Crystal  Space group  Functional  Result
trigonal CaAs₂O₆  P3̄1m  r²SCAN  volumetric mass density 4.59 g/cm^3; energy above the convex hull of competing phases -73 meV per atom; cohesive energy 4.70 eV per atom
Sc2Mo3Sn4  Immm  r²SCAN  volumetric mass density 7.44 g/cm^3; energy above the convex hull of competing phases 165 meV per atom; cohesive energy 4.37 eV per atom; density of states at the Fermi energy 0.75 per eV per atom